DFT (LDA) run on RuPd2CoGe8 [C2] (remark: doubtful: it includes the strain energy of another functional's geometry) finished: formation energy = -0.21 eV per atom
MACE-MPA-0+D3(BJ) (machine-learned potential) run on arsenic pentachloride (AsCl5) [P6_3/mmc] finished: formation energy = -0.69 eV per atom
r²SCAN+rVV10 run on Mg4CdS2Se3 [Imm2] finished: formation energy = -1.38 eV per atom
DFT-PBEsol run on In3Zr2Sc [Cmmm] finished: formation energy = -0.42 eV per atom
RPA@r²SCAN run on ZnAuLaCa [F-43m] (remark: doubtful: it includes the strain energy of another functional's geometry) finished: formation energy = -0.50 eV per atom
DFT-PBEsol run on VNbNa2S4 [P-6m2] finished: formation energy = -1.22 eV per atom
DFT-HSE06 run on TaIr3O8 [R-3] (remark: doubtful: it includes the strain energy of another functional's geometry) finished: formation energy = -1.22 eV per atom
AM05 run on Sc2AsSb [P6_3/mmc] finished: formation energy = -1.17 eV per atom